r2SCAN+rVV10 run on monoclinic CaPb2TeO6 (P21/c, No. 14) finished: net magnetization = 0.00 μB/atom
r²SCAN run on hexagonal LiMgHg (P63/mmc, No. 194) finished: net magnetization = 0.00 μB/atom
GGA-PBEsol run on monoclinic Li2HgBr4 (Pc, No. 7) finished: net magnetization = 0.00 μB/atom
r2SCAN+rVV10 run on orthorhombic LuTeI (Pmmn, No. 59) finished: net magnetization = 0.00 μB/atom
r²SCAN run on tetragonal AlTaO4 (aluminium tantalate) (I41md, No. 109) finished: net magnetization = 0.00 μB/atom
GGA-PBEsol run on cubic Ti3ZnN (Pm-3m, No. 221) finished: net magnetization = 0.00 μB/atom
r2SCAN+rVV10 run on monoclinic LiBeBr3 (C2/m, No. 12) finished: net magnetization = 0.00 μB/atom
r2SCAN+D4 run on rhombohedral BiSiTe3 (R-3, No. 148) finished: net magnetization = 0.00 μB/atom
vdW-DF-cx run on delafossite CuInO2 (R-3m) finished: net magnetization = 0.00 μB/atom
r²SCAN run on Th2SiN4 (Fddd) finished: net magnetization = 0.00 μB/atom
r²SCAN run on Cs2CaH4 (I4/mmm) finished: net magnetization = 0.00 μB/atom
r2SCAN+rVV10 run on tetragonal Tl4HgTe3 (I4/mcm, No. 140) finished: net magnetization = 0.00 μB/atom
r²SCAN run on Ba(N3)I (P4/nmm) finished: net magnetization = 0.00 μB/atom
GGA-PBEsol run on hexagonal NaYPd2Sb2 (P63/mmc, No. 194) finished: net magnetization = 0.00 μB/atom
r2SCAN+rVV10 run on trigonal Pb2InS2Cl (P3m1, No. 156) finished: net magnetization = 0.00 μB/atom
r²SCAN run on trigonal KInSbH (P3m1, No. 156) finished: net magnetization = 0.00 μB/atom
r²SCAN run on RbCuO2 (Cmcm) finished: net magnetization = 0.00 μB/atom
r²SCAN run on cubic TiOsIrGa (F-43m, No. 216) finished: net magnetization = 0.00 μB/atom
r²SCAN run on monoclinic Li5AsO5 (C2/m, No. 12) finished: net magnetization = 0.00 μB/atom
r²SCAN run on orthorhombic Zr2Be2SiB (Pmmn, No. 59) finished: net magnetization = 0.00 μB/atom
r²SCAN run on cubic CaLu3Pd4 (Im-3m, No. 229) finished: net magnetization = 0.00 μB/atom
r2SCAN+rVV10 run on tetragonal CsSiPTe (I-4, No. 82) finished: net magnetization = 0.00 μB/atom
r2SCAN+rVV10 run on ilmenite TiSnO3 finished: net magnetization = 0.00 μB/atom
r2SCAN+rVV10 run on rhombohedral In2GeS2 (R-3m, No. 166) finished: net magnetization = 0.00 μB/atom